Crystal & Case & Method & Result \\
\hline
intermediate on the aqueous H2SO5 oxidation pathway for the Si-Ge bond of the Si(GeH3)(OH)2-GeH3 cluster representing SiGe & 3 further explicit waters, etchant at 1 mol/L, its parts already together, multistep oxidation; at this point: adduct & ωB97M-V/SMD//B3LYP-D4 & Wiberg bond order between the central Si and the leaving Ge 0.91; intrinsic atomic orbital partial charge on the central silicon atom 1.11 e; IAO-derived partial atomic charge on the Ge being displaced 0.17 e \\
TS2 of the HF2⁻-mediated Si-Ge bond cleavage with NH4⁺ in water for the SiGe model cluster Si(GeH3)3-GeH3 & 3 further explicit waters, etchant at 1 mol/L, its parts already together, direct path with no adduct; at this point: H transfer & ωB97M-V/SMD//B3LYP-D4 & Wiberg bond order between the central Si and the leaving Ge 0.04; intrinsic atomic orbital partial charge on the central silicon atom 0.63 e; IAO-derived partial atomic charge on the Ge being displaced -0.07 e \\
TS2 of the OH⁻-mediated Si-Ge bond cleavage with N(CH3)4⁺ in water for the SiGe model cluster SiH(GeH3)(OH)-GeH3 & 3 further explicit waters, etchant at 1 mol/L, its parts already together, associative path; at this point: Si-Ge breaks & ωB97M-V/SMD//B3LYP-D4 & Wiberg bond order between the central Si and the leaving Ge 0.34; intrinsic atomic orbital partial charge on the central silicon atom 1.14 e; IAO-derived partial atomic charge on the Ge being displaced -0.28 e \\
the first intermediate in the aqueous cleavage of the Si-Ge bond of Si(GeH3)(OH)2-GeH3 (a cluster model of SiGe) by HF2⁻ & 1 further explicit water, etchant at 1 mol/L, associative path; at this point: adduct & ωB97M-V/SMD//B3LYP-D4 & Wiberg bond order between the central Si and the leaving Ge 0.89; intrinsic atomic orbital partial charge on the central silicon atom 1.22 e; IAO-derived partial atomic charge on the Ge being displaced 0.13 e; Si-F WBO (newly formed bond) 0.43 \\